crystal, space group, method, result, measured
ordered RbBr0.5Cl0.5, P4/mmm, GGA-PBEsol, density 3.151 g/cm³; mean distance to the nearest neighbour 3.354 Å; mean distance from Cl to its 6 nearest neighbours 3.354 Å; mean distance from Br to its 6 nearest neighbours 3.354 Å, -
PdRh3, Pm-3m, GGA-PBEsol, density 12.49 g/cm³; mean distance to the nearest neighbour 2.693 Å; lattice constant a 3.808 Å; mean distance from Pd to its 12 nearest neighbours 2.693 Å; mean distance from Rh to its 12 nearest neighbours 2.693 Å, -
cubic NbC, -, GGA-PBEsol, density 7.918 g/cm³; mean distance to the nearest neighbour 2.224 Å; lattice constant a 4.448 Å; mean distance from the Nb site to its 6 nearest neighbours 2.224 Å, "density 7.82 g/cm³ (cubic, 298 K), a = 4.47 Å (fcc, 298 K)"
TaMo2, Fmmm, GGA-PBEsol, density 12.88 g/cm³; mean distance to the nearest neighbour 2.703 Å; lattice constant a 3.172 Å; lattice constant b 4.541 Å; lattice constant c 13.34 Å; mean distance from the Mo site to its 8 nearest neighbours 2.743 Å, -